First-principles data

We ran r2SCAN meta-GGA on UPt4Ge12 (uranium platinum germanide) (Im-3) and found that its U 6d partial density of states at the Fermi level per eV per U atom is 0.37, its U 5f partial density of states at the Fermi level per eV per U atom is 1.06, its Pt 5d partial density of states at the Fermi level per eV per Pt atom is 0.14, its Ge 4s partial density of states at the Fermi level per eV per Ge atom is 0.038 and its Ge 4p partial density of states at the Fermi level per eV per Ge atom is 0.49.
We ran r2SCAN meta-GGA on Rb2LaNb2O7 (Cmcm) and found that its La 5d partial density of states at the Fermi level per eV per La atom is 0.040, its La 4f partial density of states at the Fermi level per eV per La atom is 0.066, its Nb 4d partial density of states at the Fermi level per eV per Nb atom is 0.44 and its O 2p partial density of states at the Fermi level per eV per O atom is 0.025.